DFT results

AgVO$_3$ (#227), in the unit cell of AgTaO$_3$ by r2SCAN+D3(BJ) -> m$_h$* (harmonic average over directions) 0.871 m₀
HfSnS3Se (P3m1), +2.4% uniaxial strain along [1-100], other dimensions held by optB88-vdW -> m$_h$* (harmonic average over directions) 0.321 m₀
YAg$_2$ScH$_8$ (#82) by LDA -> m$_h$* (harmonic average over directions) 0.354 m₀
Pb$_2$InTaO$_6$ (#87) by LAK -> m$_h$* (harmonic average over directions) 1.069 m₀
YAlBN$_3$ (#156) by PBE -> m$_h$* (harmonic average over directions) 0.815 m₀
Rh2O3(II)-type In$_2$O$_3$ by r2SCAN (remark: doubtful) -> m$_h$* (harmonic average over directions) 2.282 m₀
Na$_3$In$_2$Cl$_5$ (#12) by AM05 (remark: doubtful) -> m$_h$* (harmonic average over directions) 1.599 m₀
AlTaO$_4$ (#36), (001) biaxial strain, ε = +1.5% by r2SCAN (remark: doubtful) -> m$_h$* (harmonic average over directions) 1.235 m₀
K$_4$BeAs$_2$ (#166) by LDA (remark: doubtful) -> m$_h$* (harmonic average over directions) 2.150 m₀
AsCl$_3$, sheet by GLLB-SC -> m$_h$* (harmonic average over directions) 2.915 m₀
Na$_2$LaLuS$_4$ (#12) by PBE -> m$_h$* (harmonic average over directions) 0.672 m₀
Al2Ge4O11 (P-1), -1% uniaxial strain along [010] by rev-vdW-DF2 -> m$_h$* (harmonic average over directions) 3.173 m₀, total energy per atom referenced to zero strain 0.487 meV per atom, tension-positive uniaxial stress -0.950 GPa